HSE06 gives zirconium on the hafnium site in Zr₃HfO₈ in P1, No. 1 a trap level Et − Ev (+2/0) of 0.68 eV and a trap depth Ec − Et (+2/0) of 4.87 eV.